{"compound": "HfZr3Au6In6", "space_group": "I-42m", "system": "-0.8% biaxial strain in the (001) plane", "method": "PBE", "remark": "doubtful", "energy relative to the unstrained cell [meV/atom]": 1.246}
{"compound": "W3MoSe4Te4", "space_group": "Pmm2", "system": "+1% uniaxial strain along [001]", "method": "PBE0@PBE", "computed band gap [eV]": 1.73}
{"compound": "GaTaCGe", "space_group": "P3m1", "system": "-1% biaxial strain in the (0001) plane", "method": "PBE", "density of states within about 0.2 eV of the Fermi level [states/eV per atom]": 0.411, "energy relative to the unstrained cell [meV/atom]": 2.457, "mean in-plane stress, positive in tension [GPa]": -2.119}
{"compound": "GeSi3O8", "space_group": "P3", "system": "-1% biaxial strain in the (0001) plane", "method": "PBE", "hole mass (harmonic mean over directions) [m_e]": 1.940, "energy relative to the unstrained cell [meV/atom]": 0.957, "mean in-plane stress, positive in tension [GPa]": -0.696}
{"compound": "WMoPt2", "space_group": "Pm", "system": "+4.5% uniaxial strain along [001], other dimensions held", "method": "PBEsol", "density of states within about 0.2 eV of the Fermi level [states/eV per atom]": 0.795, "energy relative to the unstrained cell [meV/atom]": 38.56, "uniaxial stress, positive in tension [GPa]": 16.67}
{"compound": "Ga4Sb3Bi", "space_group": "P-4m2", "method": "PBE", "elastic constant C44 [GPa]": 28.39}
{"compound": "MgLu2Ga", "space_group": "Fm-3m", "system": "on the lattice of MgLu2Al", "method": "r²SCAN+rVV10", "bulk modulus [GPa]": 57}
{"compound": "rhombohedral perovskite rubidium germanium iodide", "method": "PET-OMat-S (machine-learned potential)", "shear modulus (Hill average) [GPa]": 4.28, "Young's modulus (Hill average) [GPa]": 10.58, "elastic constant C11 [GPa]": 17.51, "elastic constant C12 [GPa]": 5.70, "elastic constant C13 [GPa]": 3.30, "elastic constant C33 [GPa]": 7.18}
{"compound": "HfNbGe2Si2", "space_group": "C2", "method": "PBE", "shortest distance from Hf to its first shell of neighbours [Å]": 2.680, "longest distance from Hf to its first shell of neighbours [Å]": 3.359}
{"compound": "calcite-type aluminum orthoborate", "system": "+3% biaxial strain in the (0001) plane, other dimensions held", "method": "PBEsol", "mean distance to the nearest neighbour [Å]": 1.515, "shortest distance from Al to its first shell of neighbours [Å]": 1.975, "longest distance from Al to its first shell of neighbours [Å]": 1.975}
{"compound": "Mg4SSeTe2", "space_group": "Pm", "method": "PBE", "density [g/cm³]": 3.272, "mean distance to the nearest neighbour [Å]": 2.590, "lattice constant a [Å]": 7.545, "lattice constant b [Å]": 4.356, "lattice constant c [Å]": 7.582, "β of the conventional cell [°]": 109.3}
{"compound": "SrHfTa2O8", "space_group": "Cm", "system": "-0.75% biaxial strain in the (001) plane", "method": "PBEsol", "volume [Å³ per atom]": 13.3}